Simulation summary

[rev-vdW-DF2] ordered GeS0.375Se0.125Te0.5 (space group P1), neutral vacant Te site (site 3 of 4), 32-atom cell, μ_i = μ_i(pure element) (remark: doubtful: it includes the strain energy of another functional's geometry): ΔE_f = 1.7 eV
[vdW-DF-cx] AuPtTi (space group I4mm), neutral vacant Pt site, 27-atom cell, μ_i = μ_i(pure element) (remark: doubtful: it includes the strain energy of another functional's geometry): ΔE_f = 2.3 eV
[rVV10] PtSn3S4Se4 (space group P1), neutral vacant S site (site 2 of 4), 24-atom cell, μ_i = μ_i(pure element): ΔE_f = 1.8 eV
[mBEEF] Zr4C2SbS (space group P-6m2), neutral Zr vacancy (site 2 of 2), 32-atom cell, from the pure elements (remark: doubtful: it includes the strain energy of another functional's geometry): ΔE_f = 4.0 eV
[LDA] BiMnNa (space group P4/nmm), neutral H at an interstitial site, 24-atom cell, μ_i = μ_i(pure element) (remark: doubtful: it includes the strain energy of another functional's geometry): ΔE_f = 0.1 eV
[r²SCAN] perovskite calcium ferrate(IV) (space group Pnma), neutral H at an interstitial site, 40-atom cell, μ_i = μ_i(pure element): ΔE_f = -0.3 eV
[r²SCAN] SnBa3O (space group Imma), neutral vacant O site, 30-atom cell, μ_i = μ_i(pure element): ΔE_f = 6.5 eV
[rVV10] WTa2Se4Te2 (space group P3m1), neutral B at an interstitial site, 36-atom cell, μ_i = μ_i(pure element) (remark: doubtful: the cells may differ in a second way, such as a distortion that only some of them made, so their differences needn't come from the stated change): ΔE_f = 1.1 eV
[MACE-MPA-0 (machine-learned potential)] Ba3Sc2O7 (space group I4/mmm), neutral Ba interstitial, 24-atom cell, from the pure elements: ΔE_f = -2.1 eV
[r²SCAN+rVV10] AlMn6V5 (space group Immm), neutral vacant vanadium site (site 1 of 3), 24-atom cell, μ_i = μ_i(pure element) (remark: doubtful): ΔE_f = 2.9 eV
[HSE06] Rh4MnLa2Ge3 (space group P-4m2), neutral C at an interstitial site, 30-atom cell, μ_i = μ_i(pure element) (remark: not the ground state; doubtful: it includes the strain energy of another functional's geometry): ΔE_f = 2.4 eV
[PET-OMat-S (machine-learned potential)] NiMnSe2 (space group P-3m1), neutral Ar at an interstitial site, 36-atom cell, μ_i = μ_i(pure element): ΔE_f = 4.9 eV
[TM] Ga4In3AsSb6 (space group P1), neutral vacant In site (site 2 of 3), 28-atom cell, μ_i = μ_i(pure element) (remark: doubtful: it includes the strain energy of another functional's geometry): ΔE_f = 2.3 eV
[rMS-RPBEl] Ta2ZrC3 (space group C2/c), neutral H at an interstitial site, 36-atom cell, μ_i = μ_i(pure element) (remark: doubtful: it includes the strain energy of another functional's geometry): ΔE_f = 1.8 eV
[r²SCAN] In8N5As3 (space group P3m1), neutral In vacancy (site 4 of 8), 48-atom cell, from the pure elements: ΔE_f = 0.0 eV
[MACE-MPA-0 (machine-learned potential)] Sr5Sn3 (space group Fmmm), neutral Sn interstitial, 32-atom cell, Sn-rich: ΔE_f = 0.4 eV